DFT results

| formula | symmetry | functional | remark | heat of formation [eV/atom] |
|---|---|---|---|---|
| TaMoPt4Si6 | Pm | r2SCAN meta-GGA | doubtful: it includes the strain energy of another functional's geometry | -0.64 |
| K2SnBrClI4 | I4mm | r2SCAN+D3(BJ) | - | -1.36 |
| PbSi3C2Ge2 | P3m1 | PET-MAD-S 1.6 (machine-learned potential) | - | 0.26 |
| ordered Rb1.5K1.5AuO | P-4m2 | revPBE+D3(BJ) | doubtful: it includes the strain energy of another functional's geometry | -0.73 |
| HfVO4 | P-4m2 | r2SCAN meta-GGA | doubtful: it includes the strain energy of another functional's geometry | -3.10 |
| ScInGa2Se6 | P-3m1 | r2SCAN meta-GGA | - | -0.87 |
| In2GaSb3 | I-4m2 | DFT-LDA | - | -0.11 |
| K5AgS3 | P-62m | DFT-LDA | - | -0.98 |
| ordered In0.5Ga0.5Te | P-6m2 | PBEsol+D3(BJ) | - | -0.22 |
| Nb4VC2N3 | Cm | DFT (PBE) | doubtful: it includes the strain energy of another functional's geometry | -0.83 |
| TiNb7N8 | P2/m | DFT (PBEsol) | - | -1.30 |
| silver thiophosphate | Pmn2_1 | r2SCAN meta-GGA | - | -0.29 |